Calculated properties

| formula | symmetry | system | theory | remark | result |
|---|---|---|---|---|---|
| CoNiZn2 | Fm-3m | (110) surface, 4.0 Å film | DFT-r2SCAN | doubtful | work function 4.3 eV |
| Fe3Ni5Pt2 | P2/m | - | MACE-MPA-0 (machine-learned potential) | - | bulk modulus B0 196 GPa |